Computed values

| Crystal | Symmetry | Case | Theory | Remark | Result |
|---|---|---|---|---|---|
| bare Mo(110) slab | - | surface Mo atom (bonded to H and 10 Mo; level with the adsorbate-free surface's top heavy atom; one of 2 alike) beside the adsorbed product of the step NH3 → NH2* + H* (NH3 dissociates at a bond to H), coverage 0.89 × 10¹⁴ cm⁻² | r2SCAN ΔSCF on r2SCAN+rVV10 geometries | the product may have lower forms | Mo 3d5/2 binding energy (referenced to the Fermi level, calibrated to one measured line) 227.74 eV; Mo 3d5/2 binding energy shift relative to the substrate peak -0.16 eV; Mo 3d5/2 CLS in the initial-state approximation, relative to the substrate peak -0.06 eV; Mo 3d5/2 final-state shift vs. the substrate line -0.10 eV |
| monoclinic P21/c Hf0.5Zr0.5O2 with 18.8% cation-site Al doping and 4.69% of O sites vacant for charge compensation | - | fully relaxed Hf13Zr13Al6O61 supercell, one special quasi-random structure | PBEsol | not checked against measurements | energy relative to the polar orthorhombic Pca2_1 phase -72.3 meV per formula unit |
| Ti-adsorbed γ-TiAl(110), Al-terminated | - | 1.37 nm² surface supercell | RPBE//rev-vdW-DF2 | not checked against measurements; the surface itself rearranges | ΔEf per adsorbate at 18.3 nm^-2 vs. Ti(s), mean 0.10 eV |
| low-density amorphous InGaZnO4 (5.24 g/cm³) | - | O atom (bonded to 2 In and 2 Ga; 3.15 Å from the defect) at an O vacancy holding two H (charge +2; as one H on metal and a hydroxyl; the missing O was bonded to 2 Ga and 1 Zn; nearest metals Ga at 1.9 Å, Ga at 1.9 Å, Zn at 2.6 Å, In at 3.6 Å and Ga at 3.8 Å) | r²SCAN | not checked against measurements; a learned potential made the glass; without the cell's charged background, about 0.2 eV higher per unit of positive charge; with the core hole its sign may differ | O 1s binding energy shift in the initial-state approximation, relative to the O mean in the pristine film 0.42 eV; ΔEB(O 1s, initial state) with respect to the same site in the defect-free cell -0.20 eV |
| AlN | P63mc | interstitial sodium atom at an I₂-type stacking fault on (0001), net charge +1 e | r²SCAN | not checked against measurements | minimum segregation energy over sites in the planar fault, for the side of the polar fault on which the defect has the lower energy, negative if bound to the fault 1.338 eV; dopant segregation energy at the most favorable site near the fault, taken from the side of the polar fault with the lower dopant energy, negative values meaning segregation is favored 0.006 eV |
| P substituting for Ru at the metastable form of the coincidence interface of RuAl(110) with O-terminated α-quartz SiO2(0001) | - | solute replacing the most open Ru atom, one per 1.26 nm², 10:6 surface-cell coincidence, 0° rotation, strain on SiO2 1.1% and -1% | r²SCAN | not checked against measurements; an idealized interface, with no sites tried inside the SiO2; the partner has distorted; the clean interface may be only metastable; the host has moments that may be an artifact; the interface was relaxed in a higher electronic state | segregation energy E_seg (zero: solute substituting in bulk RuAl, negative: bound) -3.84 eV |
| Ni_4 cluster on the clean MgO(100) surface | - | lowest-energy isomer identified, without surface reaction | HSE06+D3(BJ)//r2SCAN+rVV10 | the same calculation in r2SCAN+rVV10 missed its lab check; the program warned about an electronic state | average adatom–adatom binding energy per atom of the cluster, isolated-adatom reference (positive = attractive) 0.87 eV |
| single gas-phase pair of neutral Ca and Sn atoms | - | state: lowest found, energy reference: free atoms | scalar-relativistic ωB97M-V | not checked against measurements | E_int at R = 2 Å 4.309 eV; E_int at R = 2.2 Å 1.994 eV; E_int at R = 2.4 Å 0.329 eV; E_int at R = 2.6 Å -0.541 eV |
| gaseous PMe2Ph | - | name: dimethyl(phenyl)phosphine | ωB97M-V//ωB97X-D3(BJ) | not checked against measurements | IE_v 8.14 eV; adiabatic IE 7.46 eV |
| baddeleyite-type HfO2 | - | H_i, defect charge -1, conc. 1E20 cm-3, w/o free-carrier scattering, directional avg. | r2SCAN + T-matrix and Boltzmann transport | this method missed its lab check on dopants that give free carriers; the defect's scattering is probably a little low; the host's anharmonic force constants fit less well than usual | drop in κ_lat at room temperature 12 %; additional thermal resistivity at room temperature 10 m K/kW |
| (110)-oriented tungsten with 7.1 × 10¹⁴ chlorine atoms/cm² added to its bare surface | - | recoil ejection of Cl from the surface, outermost Cl atom with 3 Cl-W bonds to the surface, recoil along the outward surface normal, 0.85 nm² cell, 0 K | PBEsol on r2SCAN geometries | the same calculation in r2SCAN missed its lab check on differences between elements' cohesive energies | unrelaxed removal energy of neutral Cl (all atoms fixed) 4.32 eV |
| zinc-blende SiGe | F-43m | W on Si's site, an ordered alloy, net spin 2 μB at charge 0 and 1 μB at charge -1 | DD-r2SCAN | the same atoms are lower as another defect; the spin is unsure; such values missed their lab check | reorganization energy in charge state 0, from the optimized geometry of charge state -1 0.05 eV; SHR in charge state 0, from the geometry of charge state -1 2.0; effective phonon frequency ħΩ for charge state 0 in the 0/-1 configuration coordinate diagram 24 meV; reorganization energy in charge state -1, from the optimized geometry of charge state 0 0.05 eV; SHR in charge state -1, from the geometry of charge state 0 2.0; effective phonon frequency ħΩ for charge state -1 in the 0/-1 configuration coordinate diagram 25 meV |
| amorphous mixed oxide of indium, gallium and zinc in the atomic proportions 4:1:1 | - | In atom (neighbours O at 2.09, 2.11, 2.12 and 2.17 Å; nearest metal In at 3.16 Å; 2.32 Å from the defect) with the most spin in its sphere at an O vacancy (charge +1; the missing O was bonded to 3 In and 1 Zn; nearest metals In at 2.2 Å, In at 2.3 Å, Zn at 2.6 Å, In at 2.6 Å and Ga at 3.3 Å) | r²SCAN | not checked against measurements; a learned potential made the glass; it may ionize in a larger cell; this method's Ga and In couplings were 30 to 70% too small in two measured radicals; the isotropic part lacks core polarization; this form is never the stable one in HSE06 | isotropic part of the ¹¹⁵In hyperfine tensor 2109 MHz; ¹¹⁵In hyperfine coupling tensor principal component (smallest in magnitude) 2068 MHz; A_mid(¹¹⁵In) (hyperfine principal value of intermediate magnitude) 2072 MHz; ¹¹⁵In A-tensor principal value (largest by absolute value) 2186 MHz |
| NH2 adsorbed on freestanding graphene | - | intact molecule, surface coverage 0.77 nm^-2 | RPBE-D3//r2SCAN+rVV10 | not checked against measurements | energy of adsorption, negative when adsorption is favorable -0.17 eV |
| Si3Ge (P-4m2) with Ga on 3.12% of the Ge sites (3.8×10²⁰ cm⁻³) | - | ordered alloy, periodic array of neutral dopants, at the undoped r2SCAN lattice, no spin-orbit coupling | r²SCAN | not checked against measurements | change in VBM energy due to doping, with the host atom cores as reference 0.070 eV; band-unfolding weight of the VBM state 96 %; Ga character at the top of the valence band 3.2 %; ΔE_CBM (doped minus undoped, host cores aligned) 0.034 eV; unfolded spectral weight of the conduction band minimum 99 %; Ga contribution to the conduction band minimum 0.8 % |
| protolytic cleavage of a ligand from MoF6 by (CH3)3CNH2 yielding Mo((CH3)3CNH)F5 and HF in the gas phase | - | - | PW6B95-D3(BJ)//ωB97X-D3(BJ) | the same calculation in ωB97M-V missed its lab check on activation energies | Δ‡H at 298 K (singlet PES, referenced to separated reactants) 56.5 kJ/mol |
| O2 dissociation (O2* → 2 O*) on Ru(0001) with 2.9 preadsorbed C2H5 per nm² | - | 1.02 nm² surface supercell | RPBE//rev-vdW-DF2 | the layer rearranges into a higher form than its reference, and a lower one may exist; the search may have missed a lower arrangement of the layer; no saddle, as the path falls straight to the products | height of the proposed path's energy maximum above the individually adsorbed products 3.86 eV |
| beta-Si3N4 | - | vanadium substituting for Si, total spin moment of 1 μB in the 0 charge state and 2 μB in the -1 charge state | r2SCAN + one-dimensional multiphonon theory with HSE06 coupling | from an extrapolated curve; other routes probably dominate; depends on where the coupling is taken; such values missed their lab check badly, and real capture can be far faster | direct multiphonon hole capture cross-section at room temperature, charge state -1 1.6e-20 cm² |
| surface reaction BO(ads) → B(ads) + O(ads) on Al/Rh-terminated RhAl(110) | - | - | harmonic transition-state theory on rev-vdW-DF2 | this method missed its lab check on barriers | lg(k_fwd/s⁻¹) at 200 °C -7.5; lg(k_fwd/s⁻¹) at 300 °C -4.2; lg(k_fwd/s⁻¹) at 400 °C -1.9; log10 kb (s⁻¹ per site, unit coverages) at 300 °C 5.8 |
| hydrolytic Si–N scission mediated by aqueous HF in a Si(NH2)3-N(SiH3)2 cluster representing silicon nitride | - | associative attack at 1 molar etchant, with 3 more water molecules included explicitly | B3LYP-D4/C-PCM | this method missed its lab check; probably overstates the barrier, as another protonated group would leave first; ωB97M-V's Si-N barriers are far below those from measured etch rates | Gibbs free energy at 25 °C of the upper point relative to the lower point (points taken from the ωB97M-V barrier) 88.6 kJ/mol |
| gas-phase dissociation TiCl3(NHtBu) → TiCl2(NHtBu) + Cl | - | - | PBE0-D3(BJ)//ωB97X-D3(BJ) | not checked against measurements | dissociation energy at 0 K 4.06 eV |
| GaSb | F-43m | Fe on Ga's site at the antiphase boundary on (110), charge 0 | HSE06 on r2SCAN geometries | not checked against measurements; an electronic state is unsure | ΔE_seg (site adjacent to the fault plane, nearest position, negative = segregation favored) 0.075 eV; segregation energy at the lowest-energy site near the fault (negative = bound) -0.080 eV |
| Nb adatom on a free-standing graphene sheet with a C monovacancy edged by 3 N dopants, one on each rim site | - | adsorption site, 71-atom periodic sheet | r2SCAN+rVV10 | - | adatom-side work function 4.29 eV |
| atomic H adsorbed on Al-terminated θ-CuAl2(001) precovered with 13.7 O per nm² | - | 1.46 nm² surface supercell | RPBE//rev-vdW-DF2 | the same calculation in rev-vdW-DF2 missed its lab check on clean surfaces; the surface itself rearranges; the layer rearranges into a lower form than its reference; the layer has a lower arrangement that the search missed; may include a further rebuilding of the surface | ΔEf (vs. H2(g)) -0.10 eV; coverage-induced change in adsorption energy from the clean surface (positive if weaker) -0.07 eV |
| 4H-SiC | - | O_C–As_Si pair, 4H polytype, charge +1, on the C site with 4 Si at 1.88 to 1.90 Å and the Si site with 4 C at 1.88 to 1.89 Å, atom: O with 3 Si at 1.78 to 1.83 Å, part of the defect | HSE06 ΔSCF on r2SCAN geometries | such values missed their lab check | O 1s core-level binding energy shift relative to substitutional O on the C site in charge state +2 -1.27 eV |
| hydroxylated (-111) surface of monoclinic ZrO2 with 4.5 bridging OH groups per nm² | - | surface Zr atom (bonded to 6 O, and to Cl of the adsorbate; 1.5 Å below the adsorbate-free surface's top heavy atom; one of 2 alike) beside the adsorbed product of the step O-H* + HfCl4 → O-HfCl3* + HCl, coverage 0.75 × 10¹⁴ cm⁻² | HSE06 ΔSCF on r2SCAN+rVV10 geometries | its lab check passed, but had no case like this; its calibration, in a metal, may not carry over; the product may have lower forms; less sure for a transition metal in a compound | BE(Zr 3d5/2) relative to E_vac of the surface prior to adsorption (single-line experimental calibration) 185.98 eV |
| wurtzite GaN | P63mc | B on Ga's site next to O on N's site, charge +1, atom: N with 1 B at 1.53 Å and 3 Ga at 2.03 Å, 1.5 Å from the defect | r2SCAN ΔSCF | such values missed their lab check | N 1s core-electron binding energy shift (ΔCEBE) relative to the pristine lattice 0.91 eV; N 1s BE shift due to initial-state effects, relative to the perfect lattice 0.84 eV; final-state relaxation contribution to the N 1s BE shift from the perfect-lattice value 0.07 eV |
| bare cubic TaN(100), distorted | - | Cl atom (bonded to Si, and to Ta of the surface) of intact adsorbed SiMe3Cl, coverage 0.65 per nm² | r2SCAN on r2SCAN+rVV10 geometries | the thin slab distorts; the surface is metastable, as it has a lower form; at best metastable, as a reacted form is lower; the hole is probably overscreened in this small cell | Bader atomic charge q(Cl) in the core-hole final state, hole charge counted -0.14 e; extra electrons in the adsorbate's Bader volumes with the core hole relative to the ground state (overestimate of charge transfer) 0.46 |
| the reaction Ti(CH3CH(CH2)CH3)Br3* → Ti(CH3C(CH2)CH3)Br3* + H* on Al-terminated Al3Ti(110) | - | - | rev-vdW-DF2 | this method puts whole depositions too far uphill | reaction energy for separately adsorbed reactants and products 0.44 eV |
| Al substituting for Si at the Σ11 (113)[1-10] symmetric tilt grain boundary in fluorite CoSi2 | - | substituting on the most compressed Si site, one solute atom per 0.94 nm² | r²SCAN | not checked against measurements | segregation energy E_seg (zero: solute substituting in bulk CoSi2, negative: bound) -0.09 eV |
| complexation equilibrium [CrF4(H2O)2]⁻(aq) + F⁻(aq) ⇌ [CrF5(H2O)]²⁻(aq) + H2O | - | - | PBE0-D3(BJ)/SMD//B3LYP-D4 with 12 explicit outer waters | the same calculation in ωB97M-V/SMD missed its lab check; the method's mean absolute error on like measurements is 2.2 log units | binding constant expressed as log10 K at 25 °C -2.3 |
| regular O atom near the a-Al2O3/a-InGa3Zn2O8 interface | - | 1.1 Å into the amorphous InGa3Zn2O8 from interface 1, total charge +1, reaction: O-H → H on another O, sought towards the channel's middle | HSE06 | one path at one site in one model; not checked against measurements | forward activation energy 0.05 eV; activation energy for the reverse reaction, Ea,r 0.05 eV; reaction energy (negative = exothermic) 0.00 eV |